Q: What does ωB97M-V//ωB97X-D3(BJ) give for electron-impact cracking of CoHCl2 gas to CoCl2⁺ + H + 2e⁻ (remark: not checked against measurements)?
A: The thermochemical threshold energy at 0 K is 11.91 eV.

Q: What does r2SCAN+rVV10 with PBEsol's Born charges and ε∞ give for TiO2 in the anatase structure with Ti-site substitution of 1 Hf per 8 f.u. ((101) film at +2% biaxial strain, space group P1, the ideal anatase cell's axes, single domain at 0 K and fixed strain) (remark: this method missed its lab check; the cell is polar, so this may be a frozen ferroelectric's response)?
A: The permittivity between fields of ±1 MV/cm (normal to the film) is 51.0, the polarization induced by 1 MV/cm (normal to the film, in the stiffer sense) is 4.35 μC/cm² and the energy density stored at 1 MV/cm (normal to the film, in the stiffer sense) is 2.14 J/cm³.

Task: estimate the r2SCAN+rVV10 result for the etch step (*Si)SiCl3 + Cl(g) → *Si• + SiCl4(g) (Cl• breaking the last Si-Si back bond; once the site has reacted with 2 Cl2) on Si(100)-(2×1):Cl with one Cl on each dimer atom (1.18 nm² cell) (remark: includes the strain of a crowded layer).
Answer: Si-Cl distance at the transition state (a bond that the reaction forms) 2.92 Å, Si-Si distance at the transition state (a bond that the reaction breaks) 2.60 Å and lower bound on the transition state's imaginary frequency 250 cm-1

Q: What does r2SCAN ΔSCF on r2SCAN+rVV10 geometries give for an O atom (in a molecule with no bond to the surface; bonded to H and C; donating an H bond to O) of intact adsorbed acetic acid on hydroxylated α-Al2O3(0001), with 15.3 bridging OH per nm² (coverage 0.73 per nm²) (remark: not checked against measurements)?
A: The core-level O 1s binding-energy shift (relative to O bonded to H and C in gaseous AcOH) is -2.55 eV, the initial-state part of the O 1s shift (relative to O bonded to H and C in gaseous AcOH) is -1.09 eV and the final-state (screening) part of the O 1s shift (relative to O bonded to H and C in gaseous AcOH) is -1.46 eV.

Q: What does r2SCAN-D4//PBE0-D3(BJ) give for the gas-phase reaction N2H4 → 2 NH2 (remark: not checked against measurements)?
A: The reaction enthalpy at 298 K is 245.4 kJ/mol.

Q: What does LDA on r2SCAN+rVV10 geometries give for an unsupported 5-cation-layer (111) slab cleaved from ferroelectric o-Hf0.5Zr0.5O2 (Pca21) (polar axis c, Hf and Zr in alternate planes, at +3% biaxial strain, with 1 × (OH⁻ added on the positive face and H⁺ added on the negative face) per 48 Å² cell) (remark: not checked against measurements)?
A: The energy of the equally strained crystal that it was cut from relative to the bulk monoclinic (P21/c) phase without strain is 138.3 meV per cation.

Task: estimate the rev-vdW-DF2 result for a C5H5 adsorbate layer on CoAl(110) terminated by both Al and Co (1.6 nm² cell) (remark: a forced packing, past saturation).
Answer: work function (5.0 per nm²) 4.45 eV and mean Bader charge per adsorbate (5.0 per nm²) -0.64 e

Q: What does r2SCAN+rVV10 give for monoclinic Hf0.5Zr0.5O2 (P21/c) with uncompensated O vacancies on 4.69% of O sites (stress-free, one quasi-random Hf16Zr16O61 cell)?
A: The mean Born effective charge of Hf is 5.25 e, the mean Born effective charge of Zr is 4.94 e and the mean Born effective charge of O is -2.67 e.